a thermal average over PBEsol's bands (fitted to HSE06's, with spin-orbit coupling) predicts that MoSe2Te2W in P-6m2 (carriers: holes) has a valence-band conductivity effective mass based on HSE06 bands of 1.141 m_e.

AMSET without the carriers' screening of phonons (r²SCAN's bands fitted to HSE06's, with spin-orbit coupling) predicts that GeSn2Te3 in Pnma has an AMSET-calculated electron mobility μ_e at 600 K of 91 cm²/Vs, a Seebeck coefficient calculated with AMSET at 600 K and an electron concentration of 10¹⁹ cm⁻³ of -309 μV/K, an AMSET electron mobility along the second-best axis at 600 K of 19 cm²/Vs, a polar optical phonon scattering rate of electrons in the pure crystal at 600 K of 61.1 per ps, a polar optical phonon (POP) fraction of intrinsic electron scattering at 600 K of 81 % and a σ (AMSET, n_e = 10¹⁹ cm⁻³, T = 600 K) of 131 S/cm.